formula, symmetry, theory, result
FePtPd₂Ni₄, Pmmm, TM, average DOS within approximately ±0.4 eV of the Fermi level 1.071 states/eV per atom; DOS spin polarization near EF -49.47 %; largest local spin magnetic moment μ_spin 3.042 μ_B
Sr₂CaPbSe₄, P2/m, r2SCAN, mean interatomic distance between strontium and its 6 nearest neighbouring atoms 3.119 Å